Computed values

bixbyite indium oxide, Li_In, In site, CN = 6 (O), d_avg = 2.19 Å, M = 1 μB (q = +1), 0 μB (q = 0) by r2SCAN (remark: the same atoms are lower as another defect; such barriers missed their lab check, and real ones can be far lower) -> classical capture barrier from the configuration-coordinate curves (electron capture at charge +1) 0.00 eV